Simulation summary

When HZO (HfZrO<sub>4</sub>) (P2<sub>1</sub>/m, No. 11) (under biaxial strain of -2% in the (001) plane) is calculated with DFT-PBEsol, the unit cell dimension a is 5.050 Å, the b lattice parameter is 3.499 Å, the c-axis length is 7.253 Å, the theoretical density is 8.647 g/cm^3, the mean nearest-neighbour (NN) spacing is 2.065 Å and the d<sub>min</sub>(Hf–first shell) is 2.051 Å.